Calculated properties

InPdAu (No. 194); LDA; density of states within about 0.2 eV of the Fermi energy: 0.321 states/eV per atom
Cd3SeTe2 (No. 164), at 1 gigapascals; LDA; density of states within about 0.2 eV of the Fermi energy: 0.372 states/eV per atom
VTaTi2Si4 (No. 25); GGA-PBE; density of states within about 0.2 eV of the Fermi energy: 0.615 states/eV per atom
B1-MoN; r²SCAN; density of states within about 0.2 eV of the Fermi energy: 0.842 states/eV per atom; average electron speed at the Fermi level: 5.962 10⁵ m/s; total energy with respect to the P63mc structure: 432.9 meV per atom
NbW2Ta (P2/m), -2.4% biaxial strain in the (001) plane, other dimensions held; MS2; density of states within about 0.2 eV of the Fermi energy: 0.627 states/eV per atom; average electron speed at the Fermi level: 6.289 10⁵ m/s
Al2CuRh (No. 123), +1% biaxial strain parallel to (001); WC; density of states within about 0.2 eV of the Fermi energy: 0.319 states/eV per atom; average electron speed at the Fermi level: 6.718 10⁵ m/s
HfWS3Se (No. 156), at the lattice parameters of WTiS3Se; rev-vdW-DF2; density of states within about 0.2 eV of the Fermi energy: 0.233 states/eV per atom
Al2Au (No. 225), at the lattice parameters of AuGa2; GGA-PBE; density of states within about 0.2 eV of the Fermi energy: 0.319 states/eV per atom; average electron speed at the Fermi level: 10.89 10⁵ m/s; arithmetic mean of the Voigt and Reuss shear moduli: 34.63 GPa; Hill-averaged Young's modulus: 89.42 GPa; c11: 102.5 GPa; c12: 55.78 GPa
Co4CdO5 (No. 119); GGA-PBEsol; density of states within about 0.2 eV of the Fermi energy: 0.904 states/eV per atom; spin polarisation near the Fermi level: -39.95 %; max. atomic spin moment m_s: 2.390 μB
GeScSbTe4 (No. 160), +1.6% biaxial strain parallel to (0001); LDA (remark: doubtful); density of states within about 0.2 eV of the Fermi energy: 0.060 states/eV per atom
V4ZrN5 (No. 166), at the lattice parameters of ZrTi4N5; AM05; density of states within about 0.2 eV of the Fermi energy: 0.762 states/eV per atom
PtLa (No. 63); GGA-PBEsol; density of states within about 0.2 eV of the Fermi energy: 0.723 states/eV per atom; average electron speed at the Fermi level: 5.507 10⁵ m/s; direction-averaged Drude plasma frequency: 5.417 eV; product of resistivity and electron mean free path, averaged over directions: 10.86 10⁻¹⁶ Ω m²
Hg3Tl (No. 221); GGA-PBE; density of states within about 0.2 eV of the Fermi energy: 0.291 states/eV per atom
Ni3Fe2Mn (No. 47); GGA-PBE; density of states within about 0.2 eV of the Fermi energy: 1.047 states/eV per atom; spin polarisation near the Fermi level: 28.19 %; max. atomic spin moment m_s: 2.446 μB
Cu2La (No. 191), at 3 gigapascals; GGA-PBE; density of states within about 0.2 eV of the Fermi energy: 0.635 states/eV per atom; average electron speed at the Fermi level: 5.193 10⁵ m/s
MoAg (Cmmm); GGA-PBEsol; density of states within about 0.2 eV of the Fermi energy: 0.717 states/eV per atom; average electron speed at the Fermi level: 5.445 10⁵ m/s
NiPd2PtSi4 (No. 6), +3% biaxial strain parallel to (001); r²SCAN; density of states within about 0.2 eV of the Fermi energy: 0.238 states/eV per atom
CoFeB2 (No. 31); LDA; density of states within about 0.2 eV of the Fermi energy: 0.656 states/eV per atom; spin polarisation near the Fermi level: -67.45 %; max. atomic spin moment m_s: 1.039 μB
AlMg (No. 187); WC (remark: doubtful: the k-mesh, or the interpolation on it, may be too coarse); density of states within about 0.2 eV of the Fermi energy: 0.463 states/eV per atom; average electron speed at the Fermi level: 11.23 10⁵ m/s
NiTaSi (No. 216); GGA-PBEsol; density of states within about 0.2 eV of the Fermi energy: 0.715 states/eV per atom; average electron speed at the Fermi level: 3.878 10⁵ m/s
InCuO (Cmme); r²SCAN (remark: doubtful); density of states within about 0.2 eV of the Fermi energy: 0.080 states/eV per atom
CuRu4Ta2Ti3 (No. 99), biaxially strained by +1.6% in the (001) plane, cell otherwise fixed; GGA-PBEsol; density of states within about 0.2 eV of the Fermi energy: 0.483 states/eV per atom; strain energy E_s: 11.64 meV per atom; average in-plane stress (tensile positive): 7.907 GPa
Th2Pd (I4/mcm); GGA-PBEsol; density of states within about 0.2 eV of the Fermi energy: 1.113 states/eV per atom; arithmetic mean of the Voigt and Reuss shear moduli: 23.97 GPa; Hill-averaged Young's modulus: 66.22 GPa; c11: 143.0 GPa; c12: 91.93 GPa; c13: 65.42 GPa
W2TaN3 (No. 8), at the lattice parameters of TaNb2N3; optB88-vdW; density of states within about 0.2 eV of the Fermi energy: 0.464 states/eV per atom